DFT results

LDA predicts that wz-ZnO with La and compensating vacancies on 8.33% and 4.17% of the cation lattice sites, respectively (stress-free, Zn42La4O48 SQS supercell, one configuration) (remark: the same calculation in HSE06 missed its lab check) has a calculated band gap (counting any defect levels) of 1.21 eV.
HISS gives a regular Si-N bond near the interface of Si3N4 on the polar faces of GaN (1.1 Å into the amorphous Si3N4 from interface 2, the N face, (000-1), of GaN against Si3N4, total charge 0, reaction: Si-N + H2O → Si-OH + H-N) (remark: one path at one site in one model; the bonds that change differ from those named; an end point may not be fully relaxed; may include a change elsewhere in the stack; a higher saddle may be missing; more than one step, with one saddle converged; the path dips below its end; not checked against measurements) a reverse barrier of 1.98 eV.
r2SCAN+rVV10 predicts that a freestanding HfO2 membrane with (101) faces and 3 cation layers, derived from the tetragonal P42/nmc polymorph (Miller indices referred to a 3.6 × 3.6 × 5.2 Å cell, clean surface) (remark: not checked against measurements; the k-mesh can miss a band edge) has an electron affinity (from the bulk band edge, mean of both faces) of 2.52 eV.
PBE0-D3(BJ) predicts that the gas-phase reaction TiCp2Me2 + H2 → TiCpHMe2 + CpH (remark: not checked against measurements) has an activation enthalpy at 298 K (one step, from separated reactants) of 197.2 kJ/mol and an activation entropy at 298 K and 1 bar (one step, from separated reactants) of -89 J/(mol K).
harmonic transition-state theory on RPBE//rev-vdW-DF2 predicts that the reaction of adsorbed hfac with adsorbed CH3OH to give adsorbed Hhfac and adsorbed CH3O on Ir(111) (Hhfac: hexafluoroacetylacetone (enol), hfac: hexafluoroacetylacetonate) has a log10 of the backward rate constant in s⁻¹ (300 °C, per site at unit coverages) of 13.1.
r2SCAN+rVV10 predicts that Sc-substituted wurtzite AlN (8.33% cation-site substitution) (stress-free, Al44Sc4N48 SQS supercell, one configuration) (remark: this method missed its lab check) has an electromechanical coupling kt² of 9.5 %.
HSE06-D3(BJ)//r2SCAN+rVV10 predicts that the etch step CHF3(g) → CF2 (near the surface, with no covalent bond to it) + F (on 1 Sn) + H (on 1 O) (CHF3 breaking its C-F bond) on clean (110) face of SnO2 in the tetragonal rutile structure (1.29 nm² surface cell) (remark: not checked against measurements; sensitive to the slab's thickness; the product is barely a minimum) has a reverse barrier of 0.07 eV.
RPBE-D3//r2SCAN+rVV10 predicts that GaMe adsorbed on α-cristobalite SiO2(101) with 4.9 single silanols per nm² (coverage 0.61 per nm², reacted: split into GaOH (with OH from the surface, unbound) and CH3 (on Si), 1 Ga-C bond opened) (remark: the same calculation in r2SCAN+rVV10 missed its lab check; other products may be lower) has a reactive adsorption energy from the gas (negative if exothermic) of -1.10 eV.
r2SCAN+rVV10 gives Ti impurity replacing Hf at the 180° DW on (010) in the polar o-phase (Pca2_1) of HfO2 (sign-flipped tetragonal distortion, zero polar-layer shift, Pbca-like at the wall, q = 0, defect at x = 0, y = 0, z = 0 of the nonpolar parent cell, areal density 1/(53 Å²) on the wall) (remark: not checked against measurements) a binding energy to the wall (positive if they attract) of -0.002 eV and a size of its energy difference between the two domains of 0.000 eV.
LDA predicts that sphalerite-type GaN with Zn and Nb occupying 8.33% and 4.17% of the cation sublattice, respectively (stress-free, Ga42Zn4Nb2N48 SQS supercell, one configuration) (remark: not checked against measurements) has a lattice constant a of 4.479 Å.
r2SCAN+rVV10 on rescaled PBEsol geometries gives the [11-2]-oriented open step edge on the (111) face of CoSi2 (C1 (fluorite) structure, non-reconstructed stepped (153) surface, whole Si-Co-Si sandwich outermost, stoichiometric one-layer steps between 5.6 Å terraces, energetically second most favourable edge in PBEsol halfway between the chemical potential limits, edge coordination down to 5 at Si) (remark: such dipoles came out smaller than the few measured ones) a step dipole moment per period (positive if it lowers the work function) of 0.254 D.
rev-vdW-DF2//r2SCAN+rVV10 gives surface-fluorinated MgO(111) with an initial bridging F density of 13.1 nm⁻² and 2 additional F in place of each of 1.1 O per nm² (0.92 nm² surface cell) (remark: a rebuilt layer, which a real surface needn't reach) a shift of the vacuum level from the unmodified surface (against the potential deep in the slab) of 1.19 eV.